r2SCAN meta-GGA gives MgHf3Zr2N6 [C2/m] a formation enthalpy of -1.8 eV/atom.

r²SCAN+rVV10 gives NaPRaS4 [P21/m, #11] a formation enthalpy of -1.3 eV/atom.

r²SCAN+rVV10 gives AgNa2Sb [Cmcm, #63] a formation enthalpy of -0.4 eV/atom.

r2SCAN meta-GGA gives ZrPt2Ag [I4/mmm] a formation enthalpy of -0.8 eV/atom.

r2SCAN meta-GGA gives CuRh9V2 [P4/mmm, #123] a formation enthalpy of -0.3 eV/atom.

r2SCAN meta-GGA predicts that Rh3RuSi4Sr2 [P-4m2, #115] has a formation enthalpy of -0.9 eV/atom.

r2SCAN meta-GGA gives Al2Au3Cu4 [P-1, #2] a formation enthalpy of -0.2 eV/atom.

r2SCAN meta-GGA predicts that Ca2InRh2 [Immm, #71] has a formation enthalpy of -0.6 eV/atom.

r2SCAN meta-GGA gives Zr6Co5Cu [Immm] a formation enthalpy of -0.3 eV/atom.

r2SCAN meta-GGA gives CaILuO6 [P-31c, #163] a formation enthalpy of -2.1 eV/atom.

r2SCAN meta-GGA gives CuPd5Sb [P4/mmm, #123] a formation enthalpy of -0.2 eV/atom.

r2SCAN meta-GGA predicts that GaIn2Mg [P4/mmm, #123] has a formation enthalpy of 0.0 eV/atom.

r2SCAN meta-GGA gives CaAg2Sn2 [C2/m] a formation enthalpy of -0.3 eV/atom.

r2SCAN meta-GGA predicts that NaCuHfSe2S [Cmcm] has a formation enthalpy of -1.3 eV/atom.

r²SCAN+U predicts that Cl6MnNaV [P-31c, #163] has a formation enthalpy of -1.7 eV/atom.

r2SCAN meta-GGA gives CdCePt [P-62m, #189] a formation enthalpy of -0.9 eV/atom.

r²SCAN+rVV10 gives Cu3K3S8Ta2 [C2/c, #15] a formation enthalpy of -1.1 eV/atom.

r²SCAN+rVV10 gives Cl8Rb [C2/m, #12] a formation enthalpy of -0.6 eV/atom.

r2SCAN meta-GGA gives RbLi3(NO3)4 [R32] a formation enthalpy of -1.0 eV/atom.

r²SCAN+rVV10 gives As3Bi2TeY6 [C2/m, #12] a formation enthalpy of -1.6 eV/atom.

r2SCAN meta-GGA predicts that Rb4AuSb [C2/c] has a formation enthalpy of -0.4 eV/atom.

r²SCAN+U gives CsLiUCl6 [P312] a formation enthalpy of -2.2 eV/atom.

r2SCAN meta-GGA predicts that O6SbYYb2 [P21/c, #14] has a formation enthalpy of -2.9 eV/atom.

r2SCAN meta-GGA gives AlCeS4Sr [P21/m, #11] a formation enthalpy of -2.0 eV/atom.

r²SCAN+U predicts that CoLi3MnO6 [C2, #5] has a formation enthalpy of -1.7 eV/atom.

r2SCAN meta-GGA predicts that Ca2Pd4GeP3 [P-4m2] has a formation enthalpy of -0.8 eV/atom.

r2SCAN meta-GGA predicts that Ag2Ca4GaZn [R-3m, #166] has a formation enthalpy of -0.3 eV/atom.

r2SCAN meta-GGA predicts that MnPt7Sb2 [I4/mmm, #139] has a formation enthalpy of -0.4 eV/atom.

r2SCAN meta-GGA gives MnPd5Al2 [I4/mmm] a formation enthalpy of -0.7 eV/atom.

r2SCAN meta-GGA gives RbCeNbO5 [C2/c] a formation enthalpy of -3.0 eV/atom.

r2SCAN meta-GGA gives As4Hf2NiPd3Zr [Pm, #6] a formation enthalpy of -0.8 eV/atom.

r2SCAN meta-GGA gives Mg2Si2Y [I4/mmm, #139] a formation enthalpy of -0.4 eV/atom.